DFT results

We ran PBE+D3 on the (010) facet of Al3P2As in Imm2, #44 (11.8 Å thin film) (remark: doubtful: it includes the strain energy of another functional's geometry) and found that its surface energy is 1.13 J/m2.
When the (110) facet of B2 MnV (6.0 Å thin film) is calculated with PET-OMat-S (machine-learned potential), the surface energy is 2.95 J/m2.
When the (010) facet of aluminum oxide in Pnnm, #58 (9.7 Å thin film) is calculated with PBE+D3(BJ) (remark: doubtful: it includes the strain energy of another functional's geometry), the surface energy is 1.82 J/m2. As measured, Al2O3 (phase not stated) has a mean surface energy of 0.9 J/m².
We ran DFT (r2SCAN) on the (11-20) facet of NiCoO2 in R-3m, #166 (8.3 Å thin film) (remark: doubtful: it includes the strain energy of another functional's geometry) and found that its surface energy is 1.71 J/m2.
We ran WC on the (111) facet of Mn3Ge in Pm-3m, #221 (8.3 Å thin film) (remark: doubtful: it includes the strain energy of another functional's geometry) and found that its surface energy is 2.22 J/m2.
We ran vdW-DF on the (110) facet of B1 magnesium selenide (11.7 Å thin film) and found that its surface energy is 0.76 J/m2.
When the (001) facet of perovskite sodium magnesium fluoride in Pnma, #62 (10.7 Å thin film) is calculated with DFT-PBEsol, the surface energy is 0.67 J/m2.
When the (0001) facet of potassium phosphide in P6_3/mmc, #194 (19.4 Å thin film) is calculated with DFT-PBEsol (remark: doubtful: it includes the strain energy of another functional's geometry), the surface energy is 0.20 J/m2.
When the (11-20) facet of In2CTe in R3m, #160 (7.9 Å thin film) is calculated with DFT-PBEsol, the surface energy is 0.53 J/m2.
When the (11-20) facet of NbGaC2 in P-3m1, #164 (8.8 Å thin film) is calculated with DFT-PBEsol, the surface energy is 1.86 J/m2.
We ran PBE+D3 on the (001) facet of Al4GeO8 in C2/m, #12 (22.8 Å thin film) (remark: doubtful: it includes the strain energy of another functional's geometry) and found that its surface energy is 2.04 J/m2.
We ran r2SCAN+SOC on the (110) facet of Heusler TiRu2Al in Fm-3m, #225 (12.8 Å thin film) (remark: doubtful: it includes the strain energy of another functional's geometry) and found that its surface energy is 2.46 J/m2.
When the (111) surface of YB6 in Pm-3m (9.3 Å film) is calculated with DFT-PBEsol (remark: doubtful: it includes the strain energy of another functional's geometry), the surface energy is 1.57 J/m2.
We ran DFT-PBEsol on the (110) surface of CeS in Fm-3m (11.9 Å film) and found that its surface energy is 1.42 J/m2.
When the (010) facet of AuCuSn2 in Imm2, #44 (15.8 Å thin film) is calculated with DFT-PBEsol, the surface energy is 1.18 J/m2.
When the (0001) facet of ilmenite cadmium metastannate (5.0 Å thin film) is calculated with DFT-PBEsol, the surface energy is 0.58 J/m2.